First-principles data

Compound; Symmetry; Case; Theory; Remark; Result
ScCu5Ga6Si; P1; middle impurity pair; r²SCAN+D3(BJ)-ATM+SOC; doubtful: it includes the strain energy of another functional's geometry; interaction energy of the pair (negative for attraction) -0.066 eV
Ta8Sn; I4/mmm; (100) surface, 4.9 Å film; r²SCAN+SOC; -; calculated band gap 0.0 eV
ordered Sc0.875In0.125N; P4/mmm; -; HSE; -; "lattice constant a 3.186 Å; lattice constant c 18.07 Å"
Mg3RhCu2; -; (110) film, about 9 Å thick, with Ag for the outermost Mg; HSE; -; calculated band gap 0.0 eV
Sn3S3Se2Te; P1; I substituting for Te, 1 in 4; rVV10; -; density of states within about 0.4 eV of the Fermi level 0.218 states/eV per atom
BaFeAl3; Pm-3m; substitutional copper on the iron site, 1 out of 7; GGA-PBEsol; -; density of states within about 0.4 eV of the Fermi level 0.388 states/eV per atom
Nb5Cr; Cmmm; -; r²SCAN+rVV10; -; density of states within about 0.4 eV of the Fermi level 1.202 states/eV per atom
Zr2PtPdCu2In2; P-4m2; neutral zirconium-on-palladium antisite, pure-element reservoirs, 32-atom supercell; optB88-vdW; doubtful: it includes the strain energy of another functional's geometry; formation energy 3.0 eV
VPd5; Cmmm; (010) surface, 5.7 Å thin film; GGA-PBEsol; -; magnetic moment 0.1 μB/atom
Pd2Au8Ag; C2/m; (110) surface, 7.8 Å thin film; GGA-PBEsol; -; work function 5.1 eV
Cs2PbCl6; P-3; neutral Cs vacancy, 27-atom cell; GGA-PBEsol; -; "net spin moment of the cell 0.993 μB; largest spin moment on one atom 0.064 μB"
SiBiTe3; -; 2D sheet; r²SCAN; -; "lattice constant a 7.333 Å; height between the outermost atoms 3.976 Å"